Simulation summary

DFT (r2SCAN) run on NbTi2ScN4 [Cmmm, no. 65] finished: V/N = 10.2 Å³/atom
DFT (r2SCAN) run on Dy2NaRbO4 [R-3m, no. 166] finished: density = 6.72 g/cm³, energy relative to competing phases = 7 meV atom⁻¹
DFT (r2SCAN) run on Ti2RuPd2 [I4/mmm], (105) surface finished: surface energy γ = 2.08 J/m2
DFT (r2SCAN) run on Ti8P9 [P-3m1, no. 164] finished: V/N = 15.9 Å³/atom